First-principles data

formula & symmetry & case & functional & remark & result \\
\hline
Pb₃Sr & Pm3̄m & - & MS2 & doubtful: it includes the strain energy of another functional's geometry & heat of formation -0.37 eV atom⁻¹ \\
Al₁₀CoNb & R3̄ & - & PET-OMat-S (machine-learned potential) & - & lowest zone-centre optic mode frequency (negative when imaginary) 100.6 cm⁻¹ \\
WS₂ & P6₃/mmc & -1.2% (0001) biaxial strain & PBE+D3(BJ) & - & lowest zone-centre optic mode frequency (negative when imaginary) 30.63 cm⁻¹ \\
InAu & Pm3̄m & - & PBE+D3 & - & V/N 20.7 Å³/atom \\
AlGa₂SbAs₂ & I4̄m2 & - & PBEsol+D3(BJ) & - & hole effective mass (harmonic mean over directions) 0.101 m0 \\
RhRu & C2/m & - & WC & - & DOS within ~0.2 eV of E_F 1.175 states/eV per atom; ⟨v_F⟩ 4.992 10⁵ m/s \\
GeBi₂Te₄ & - & 2D slab, uniaxial Δa/a_0 = +1%, with a the shortest lattice vector & PBEsol & doubtful & valence band maximum below the vacuum level 4.66 eV \\
SbTaCl₈ & Cmmm & 1.5 GPa & HSE06@PBE & - & theoretical band gap 1.94 eV \\
HfAl₂MgO₆ & Pmma & Pmma ordering, 67% unlike pairs & PBE & - & V/N 9.7 Å³/atom \\
ordered Cd₀.₂₅Hg₀.₂₅Zn₀.₅Se & P3m1 & P3m1 ordering, 10% unlike pairs & Stillinger-Weber (force field) & - & V/N 25.2 Å³/atom \\
In₄Cu₇Pd & P3̄m1 & under uniaxial strain of -0.5% in the [112̄0] direction & PBEsol & - & unit-cell parameter a 4.355 Å; unit-cell parameter c 10.83 Å; density ρ 9.474 g/cc; average nearest-neighbor distance ⟨d_NN⟩ 2.612 Å; shortest Cu–X distance (X in the first shell) 2.582 Å; longest Cu–X distance (X = first-shell neighbor) 3.203 Å \\
Cd2SSe & P4/mmm & - & PBEsol0 & - & theoretical band gap 0.00 eV \\
Hf₇Ba₂Se₁₆ & R3̄ & - & PBEsol & - & heat of formation -1.38 eV atom⁻¹ \\
AlB2P2As & P3m1 & +1% biaxial strain in the (10-10) plane & r2SCAN & - & DOS within ~0.2 eV of E_F 0.100 states/eV per atom; total energy per atom referenced to zero strain 2.693 meV per atom; average in-plane normal stress (+ tensile, − compressive) 2.760 GPa \\
CoFeVGe & F4̄3m & - & PBEsol & - & DOS within ~0.2 eV of E_F 0.532 states/eV per atom; ⟨v_F⟩ 1.872 10⁵ m/s; spin polarization around the Fermi energy 77.71 %; largest local spin magnetic moment μ_spin 1.101 μB \\
CdSnO2 & P4mm & - & PBEsol+D3 & doubtful & hole effective mass (harmonic mean over directions) 0.750 m0 \\